Computed values

Within HSEsol, YBiV2O8 [I-4m2, No. 119] (remark: doubtful: it includes the strain energy of another functional's geometry) is found to have a BiVO4–YVO4 mixing energy (I41/amd endmembers as reference) of 5.366 meV/atom.